Calculated properties

1. orthorhombic Hg4Se3S (Amm2), -1.5% uniaxial strain along [010]: Stillinger-Weber (force field) lowest Γ-point phonon frequency excluding acoustic modes (imaginary reported as negative) 18.07 cm^-1
2. tetragonal CsZn4BiAs2 (P4/mmm), +1% uniaxial strain along [001]: HISS (remark: doubtful) calculated E_gap 0.38 eV
3. rhombohedral AlB4N5 (R3m): PET-MAD-S 1.6 (machine-learned potential) Voigt–Reuss–Hill shear modulus 243.3 GPa, VRH-averaged elastic modulus E 579.0 GPa, c11 674.1 GPa, c12 129.8 GPa, c13 81.43 GPa, c33 876.5 GPa
4. cubic Ag3BiSe4 (P-43m): WC enthalpy of formation -0.03 eV/atom